{"formula": "Si₀.₅Ge₀.₅(100)-(2×1):Cl (one Cl per dimer atom)", "case": "etch step (*Si)SiCl3 → *SiCl + SiCl2(g) (SiCl2 leaving; once the site has reacted with 2 Cl2), at the Si initially bonded to Cl at 2.05, 2.05 and 2.06 Å and to Si at 2.46 Å, breaking its 2.06 Å and 2.46 Å bonds, 1.22 nm² cell", "xc": "HSE06-D3(BJ)//r²SCAN+rVV10 with a ωB97M-V cluster correction", "remark": "not checked against measurements; includes the strain of a crowded layer; may include the relief of strain in an etched pit; one random arrangement of the alloy", "energy of reaction to the adsorbed products, before desorption [eV]": 0.55}
{"formula": "reaction Al(C2H5)(EtCp)* → Al(EtCp)* + C2H5* on Al-terminated Ni2Al3(10-11)", "xc": "r²SCAN+rVV10//rev-vdW-DF2", "remark": "this method puts whole depositions too far uphill; an adsorbate's ring lies on the surface, and has nearly left its metal", "reaction energy at infinite separation of the adsorbed species [eV]": -0.18}
{"formula": "Ge(110) with one H on each top Ge atom", "case": "etch step F(g) → F (on the site's own Ge), with the surface's Ge-Ge parted (the first reaction of F• near the Ge-Ge chain bond of (*Ge)(*GeH)GeF2; once the site has reacted with 1 HF), periodic surface cell, 1.36 nm² in area", "xc": "rev-vdW-DF2//r²SCAN+rVV10", "remark": "not checked against measurements", "ΔE_rxn (separated reactants → product) [eV]": -3.75}
{"formula": "surface dissociation step SiClI* + * → SiI* + Cl* on Si/Ti-terminated Ti₅Si₃(0001)", "xc": "RPBE//rev-vdW-DF2", "remark": "not checked against measurements; the program warned about an electronic state", "reaction energy at infinite separation of the adsorbed species [eV]": -0.78}
{"formula": "amorphous Si₃N₄ with NH₂ and NH surface densities of 4.3 and 4.3 nm⁻²", "case": "etch step (*N)Si(OH)3 + H2O(g) → *NH + Si(OH)4(g) (H2O breaking the last Si-N back bond, with a neighbouring group of the surface as the proton's relay; once the site has reacted with 2 H2O), initial coordination shell of the reacting Si: 3 O at 1.62, 1.64 and 1.64 Å plus 1 N at 1.75 Å, scissile bond 1.75 Å, supercell area 1.16 nm²", "xc": "RPBE//r²SCAN+rVV10", "remark": "not checked against measurements; its edge-sharing tetrahedra may be unusually reactive; one patch of a glass that a learned potential made; one site of one small amorphous model; the surface is metastable, as it has a lower form", "E_rxn (non-interacting products minus non-interacting reactants) [eV]": -0.84, "final-state energy relative to the separated reactants (products still adsorbed) [eV]": -0.67, "E_des of the gaseous product [eV]": -0.18}
{"formula": "ring-opening step cyclo[CCHCHCHCH]* → CHCHCHCCH* on Co/Si-terminated CoSi₂(110)", "xc": "r²SCAN+rVV10//rev-vdW-DF2", "remark": "not checked against measurements", "reaction energy at infinite separation of the adsorbed species [eV]": -0.64}
{"formula": "otherwise H-capped (0001) surface of the 4H polytype of SiC", "case": "reaction F* + H* → HF(g) (recombinative desorption) at two neighbouring top atoms (Si-F and Si-H), simulation box cross-sectional area: 0.98 nm2", "xc": "rev-vdW-DF2//r²SCAN+rVV10", "remark": "not checked against measurements", "ΔE_rxn (to separated products) [eV]": 4.42}
{"formula": "the reaction Cu(Me-amd)* → Cu(CH3NC(CH2)NCH3)* + H* on Al/Cu-terminated θ-CuAl2(101)", "case": "Me-amd: N,N'-dimethylacetamidinate", "xc": "RPBE//rev-vdW-DF2", "remark": "this method puts whole depositions too far uphill", "reaction energy at infinite separation of the adsorbed species [eV]": 0.91}
{"formula": "decomposition of SiH₂I₂* to SiH₂I* + I* over Co/Si-terminated CoSi(100) in the presence of preadsorbed atomic chlorine (8.5 atoms/nm²)", "case": "slab area 1.17 × 10⁻¹⁴ cm² per cell", "xc": "RPBE//rev-vdW-DF2", "remark": "not checked against measurements; the surface itself rearranges; it may split as it lands; the layer rearranges into a higher form than its reference, and a lower one may exist", "reaction energy at infinite separation of the adsorbed species [eV]": 2.94}
{"formula": "the reaction N2O* → N2* + O* on Mo(110) precovered with 10.7 O per nm²", "case": "1.12 nm² cell", "xc": "r²SCAN+rVV10//rev-vdW-DF2", "remark": "not checked against measurements; the layer rearranges into a higher form than its reference, and a lower one may exist; an adsorbed state may be short-lived; it may split as it lands; the layer has a lower arrangement that the search missed", "reaction energy at infinite separation of the adsorbed species [eV]": -3.12}
{"formula": "CFO(ads) → CO(ads) + F(ads) on the Pt(111) surface", "xc": "r²SCAN+rVV10//rev-vdW-DF2", "remark": "not checked against measurements", "reaction energy at infinite separation of the adsorbed species [eV]": -0.27}
{"formula": "N₂H₄* → NH₂NH* + H* on Ru(0001) at a TMM precoverage of 2.0 nm⁻²", "case": "1.02 nm² cell, tmm: trimethylenemethane", "xc": "optB88-vdW//rev-vdW-DF2", "remark": "not checked against measurements", "reaction energy at infinite separation of the adsorbed species [eV]": -0.84}
{"formula": "a-Si₂N₂O (1.7 NH₂ nm⁻², 3.4 OH nm⁻², 3.4 NH nm⁻²)", "case": "etch step (*NH)(*O)Si(OH)2 + H2O(g) + H2O(g) → (*O)Si(OH)3 + *NH2 + H2O(g) (H2O breaking the Si-N back bond, with a second H2O as the proton's relay; once the site has reacted with 1 H2O), initial coordination shell of the reacting Si: 3 O at 1.62, 1.63 and 1.66 Å plus 1 N at 1.71 Å, scissile bond 1.71 Å, supercell area 1.18 nm²", "xc": "r²SCAN+rVV10", "remark": "not checked against measurements; its edge-sharing tetrahedra may be unusually reactive; one patch of a glass that a learned potential made; one site of one small amorphous model; the surface is metastable, as it has a lower form", "E_rxn (non-interacting products minus non-interacting reactants) [eV]": 0.68, "final-state energy relative to the separated reactants (products still adsorbed) [eV]": 0.05, "E_des of the gaseous product [eV]": 0.63}
{"formula": "surface reaction SiHI₃_ads → SiI₃_ads + H_ads on tetragonal MoSi₂(110) terminated by both Mo and Si atoms", "xc": "RPBE//rev-vdW-DF2", "remark": "not checked against measurements", "reaction energy at infinite separation of the adsorbed species [eV]": -0.22}
{"formula": "scission of surface-bound RuCl₂(CO) into surface-bound RuCl₂ and CO on the Al/Ru termination of RuAl(110)", "xc": "r²SCAN+rVV10//rev-vdW-DF2", "remark": "this method puts whole depositions too far uphill; the slab's lower magnetic state isn't used", "reaction energy at infinite separation of the adsorbed species [eV]": -0.09}
{"formula": "otherwise clean InP(110)", "case": "reaction C2H5* + H* → C2H6(g) (recombinative desorption) at two bonded surface atoms (In-C2H5 and P-H), 1.47 nm² cell", "xc": "ωB97M-V//r²SCAN+rVV10", "remark": "not checked against measurements", "energy of reaction to the separated products [eV]": -0.04, "reaction energy, final state = products on the surface before desorption [eV]": -0.38, "ΔE_des of the gaseous product [eV]": 0.34}
{"formula": "reaction ScI3* + Si* → ScI2* + SiI* on Sc/Si-terminated ScSi(010) (axes c < a < b)", "xc": "rev-vdW-DF2", "remark": "this method puts whole depositions too far uphill", "reaction energy at infinite separation of the adsorbed species [eV]": 1.47}
{"formula": "CCCH₂CH₂CHO(ads) → CCCH₂CH₂CO(ads) + H(ads) on the Ir(100) surface", "xc": "RPBE//rev-vdW-DF2", "remark": "not checked against measurements", "reaction energy at infinite separation of the adsorbed species [eV]": -0.74}
{"formula": "unpassivated Co(0001) surface", "case": "reaction SiH2* → SiH* + H* (further dissociation; following SiH4 → SiH3* + H* and then SiH3* → SiH2* + H*; the grafted Si is bonded to three Co of the surface), slab model with a 0.84 nm² lateral cell", "xc": "RPBE//r²SCAN+rVV10", "remark": "not checked against measurements", "ΔE_rxn [eV]": -0.17}
{"formula": "La₂O₃ (amorphous)", "case": "reaction La-O + NH3 → La-NH2 + H-O of one molecule with one La-O bond, one typical site with d(La–O) = 2.46 Å, CN(attacked La) = 7 O, CN(leaving O) = 4 La, ∠La–O–La = 104°, 106° and 135° to this bond", "xc": "PBE0-D3(BJ) on r²SCAN+rVV10 geometries", "remark": "the same calculation in r2SCAN+rVV10 missed its lab check on reaction energies; a learned potential made the glass; other bonds change too; the search is unsure in glasses with a metal; the attacked bond doesn't fully break; includes a lasting rearrangement of the glass", "Δ_rE relative to the infinitely separated molecule and glass, negative if exoergic [eV]": 0.14}
{"formula": "conversion of surface-bound cyclo[C(CHCH)CH(O)CHCHCH] to cyclo[C(CHC)CH(O)CHCHCH] by O adatoms, with OH* as co-product, on Rh(100)", "xc": "r²SCAN+rVV10//rev-vdW-DF2", "remark": "not checked against measurements", "reaction energy at infinite separation of the adsorbed species [eV]": -0.10}
{"formula": "the reaction Hf(CH3O)* → Hf* + CH3O* on Si-terminated HfSi(210) (axes b < c < a)", "xc": "optB88-vdW//rev-vdW-DF2", "remark": "this method puts whole depositions too far uphill", "reaction energy at infinite separation of the adsorbed species [eV]": 0.97}
{"formula": "hydroxylated rutile SnO₂(110) with terminal OH at 4.7 nm⁻² and bridging OH at 4.7 nm⁻²", "case": "reaction O-Ga(NMe2)2* + H2O → O-Ga(NMe2)(OH)* + HNMe2 (co-reactant's ligand exchange; following O-H* + Ga(NMe2)3 → O-Ga(NMe2)2* + HNMe2; the grafted Ga is bonded to one O and one OH of the surface), slab model with a 1.29 nm² lateral cell", "xc": "HSE06-D3(BJ)//r²SCAN+rVV10", "remark": "not checked against measurements; other bonds change too; sensitive to the slab's thickness; the reference surface relaxed to a lower form; the starting surface has a lower form; the surface rearranged as it relaxed", "reaction energy with both reactants and products at infinite separation [eV]": 1.23, "E(separated products, best site found) − E(separated reactants) [eV]": -0.18, "reaction energy excluding product desorption (separated reactants to adsorbed products) [eV]": -0.73}
{"formula": "CHCHC* → C₂H₂* + C* on Al-terminated NiAl(100)", "xc": "RPBE//rev-vdW-DF2", "remark": "not checked against measurements", "reaction energy at infinite separation of the adsorbed species [eV]": -0.83}